According to ωB97M-V/SMD//B3LYP-D4 with 12 explicit outer waters, the [Hf(C$_{6}$H$_{8}$N$_{3}$O$_{2}$)(OH)$_{3}$(H$_{2}$O)] species in an aqueous medium (capped octahedral, singlet, ligand bound by 1 amine N, 1 carboxyl O and 1 ring N, protonated at ring N; ligand, in any protonation state: L-histidinate) has a combined IAO charge of all outer-sphere H2O molecules of -0.24 e. At the ωB97M-V/SMD//B3LYP-D4 with 12 explicit outer waters level, [Sn(NH$_{2}$OH)$_{2}$(H$_{2}$O)$_{2}$]²⁺ dissolved in water (seesaw, singlet, ligand bound by 2 O on N, protonated at amine N ×2; ligand, in any protonation state: hydroxylamine) shows a combined IAO charge of all outer-sphere H2O molecules of 0.40 e.